Computed values

amorphous mixed oxide of indium, gallium and zinc in the atomic proportions 10:1:1, In atom (bonded to 5 O; to 6 O without the defect; 2.77 Å from the defect) at an O vacancy (charge +2; the missing O was bonded to 3 In and 1 Ga; nearest metals Ga at 2.2 Å, In at 2.3 Å, In at 2.8 Å and Ga at 3.9 Å) by HSE06 on r2SCAN geometries (remark: such values missed their lab check, which had only other elements; a learned potential made the glass; includes a lasting rearrangement of the glass) → indium-115 quadrupolar coupling C_Q -285 MHz
2H-AlN, defect pair of a zirconium substitutional on aluminum and the aluminum vacancy, charge -1, spin 1/2, about C1 symmetry, nucleus: N with 4 Al at 1.89 to 1.90 Å, 2.89 Å from the atom with the most spin, the higher in isotropic coupling's size of 2 such by PBEsol on HSE06 geometries → isotropic ¹⁴N hfcc 3.39 MHz, nitrogen-14 anisotropic hyperfine parameter (A∥ − a)/2 2.16 MHz, ¹⁴N nuclear quadrupole coupling constant -0.04 MHz, net unpaired spin inside the atomic Voronoi polyhedron 0.040 electrons
Si-O bond of Si(OH)3-OC(O)CH3 (model cluster of deposited SiO2) cleaved in water by the HF2⁻ ion, 3 additional explicit H₂O, etchant at 1 mol L⁻¹, associative reaction path by r2SCAN-D4/SMD//B3LYP-D4 (remark: this method missed its lab check; the change with temperature is unreliable) → log10 of the Eyring rate constant per bond (s⁻¹) at 80 °C and 1 M etchant 8.4
monoclinic ZrO2, defect pair of a carbon substitutional on oxygen and a carbon substitutional on oxygen, charge +1, spin 1/2, on the O site with 3 Zr at a mean 2.09 Å and the O site with 3 Zr at a mean 2.09 Å, about C1 symmetry, nucleus: Zr with 6 O at 2.04 to 2.29 Å and 1 C at 2.36 Å, 3.27 Å from the atom with the most spin by DD-PBE0 on HSE06 geometries (remark: not checked against measurements) → e²qQ/h (⁹¹Zr) -26.5 MHz
rutile SnO2 (P42/mnm, #136), defect pair of a gallium substitutional on tin and an indium substitutional on tin, charge -1, spin 1/2, about Cs symmetry, nucleus: O with 1 Ga at 2.13 Å, 1 Sn at 2.16 Å and 1 In at 2.28 Å, with the most spin by HSE06 hybrid DFT → ¹⁷O A-tensor eigenvalue of smallest magnitude 81.3 MHz, ¹⁷O A-tensor eigenvalue of intermediate magnitude 82.9 MHz, principal component of A(¹⁷O) with the largest absolute value -317 MHz, core correction A_1c to the ¹⁷O Fermi-contact hyperfine coupling 115 MHz
alpha-Al2O3, defect pair of a carbon substitutional on oxygen and a carbon substitutional on oxygen, charge +1, spin 1/2, about C1 symmetry, nucleus: C with 1 C at 1.32 Å and 3 Al at 2.02 to 2.09 Å, part of the defect and with the most spin by r2SCAN on HSE06 geometries → net unpaired spin inside the atomic Voronoi polyhedron 0.341 electrons
Ge4Se3S (P-1, #2), oxygen interstitial, alloy with an ordered atomic arrangement by r2SCAN+rVV10 with HSE06 band edges (remark: a lower state may be missing) → charge-state transition level (0/2-) referenced to the VBM 0.94 eV, charge-state transition level (0/2-) under the CBM 0.52 eV
ferroelectric orthorhombic HfO2, strontium substitutional on hafnium, charge -1, spin 1/2, about C1 symmetry, nucleus: Hf with 7 O at 2.02 to 2.27 Å, 4.0 Å from the atom with the most spin by r2SCAN on HSE06 geometries (remark: this charge is never the stable one; the electron may be partly the host's own; the isotropic part lacks core polarization) → A_iso(¹⁷⁷Hf) 14.6 MHz, dipolar ¹⁷⁷Hf hyperfine coupling constant T (A∥ = a_iso + 2T) 4.99 MHz